Within r²SCAN+rVV10, polar orthorhombic (Pca21) HfO2 with Cr on 18.8% of the cation sites and compensating vacancies on 4.69% of the O sites (stress-free, one quasi-random Hf26Cr6O61 cell) is found to have a Cr effective coordination number of 5.2, an average bond length lav of Cr of 1.986 Å, a Hf effective coordination number of 6.5, an average bond length lav of Hf of 2.115 Å, an O effective coordination number of 3.3 and an average bond length lav of O of 2.094 Å.